| formula | symmetry | case | functional | remark | ΔE_f [eV] |
|---|---|---|---|---|---|
| Mg4Pt2Ag | R-3m | H_i^{×} defect, 28-atom cell, chemical potentials of the pure elements | PET-MAD-S 1.6 (machine-learned potential) | - | 0.1 |
| In2Ga2Al3Sb7 | P1 | Sb_Al^{×} defect (site 2 of 3), 28-atom cell, chemical potentials of the pure elements | DFT-HSE06 | doubtful: it includes the strain energy of another functional's geometry | 2.1 |